Ta4CuGa (I422, #97), neutral Cu monovacancy, 24-atom cell, chemical potentials of the pure elements; r2SCAN+SOC (remark: doubtful: it includes the strain energy of another functional's geometry); energy of formation 2.40 eV
In2GaP2As (Cm, #8), neutral In antisite on the Ga site (next to 1 As and 3 P), 36-atom cell, chemical potentials of the pure elements; r²SCAN; energy of formation 0.12 eV
ordered InP0.5Sb0.5 (Pm, #6), neutral P monovacancy (site 1 of 3), 24-atom cell, chemical potentials of the pure elements; HSE (remark: doubtful: it includes the strain energy of another functional's geometry); energy of formation 2.27 eV
Hf5TiCN5 (Pm), neutral N vacancy (site 1 of 5), 24-atom cell, from the pure elements; HSE (remark: doubtful: it includes the strain energy of another functional's geometry); energy of formation 3.06 eV
Ag3GaTe4 (I-42m, #121), neutral interstitial B atom, 32-atom cell, chemical potentials of the pure elements; r²SCAN; energy of formation 1.37 eV
Ca2AgAl7 (P4mm, #99), neutral Ag monovacancy, 40-atom cell, chemical potentials of the pure elements; HSE (remark: doubtful: it includes the strain energy of another functional's geometry); energy of formation 1.37 eV
ZrIr2In (P4/mmm, #123), neutral Ir antisite on the In site, 32-atom cell, chemical potentials of the pure elements; rev-vdW-DF2 (remark: doubtful: it includes the strain energy of another functional's geometry); energy of formation -1.33 eV
ordered Ge0.75Si0.25 (I-42d, #122), neutral Si monovacancy, 64-atom simulation cell, Ge-rich chemical potentials; r2SCAN+SOC (remark: doubtful: it includes the strain energy of another functional's geometry); energy of formation 2.76 eV